monoclinic HfSSe (No. 3) by r²SCAN+D3(BJ) → average nearest-neighbor distance at the 4-coordinate Hf site 2.448 Å
monoclinic ordered HfS1.5Se0.5 (No. 8) by r²SCAN+D3(BJ) → average nearest-neighbor distance at the 4-coordinate Hf site 2.442 Å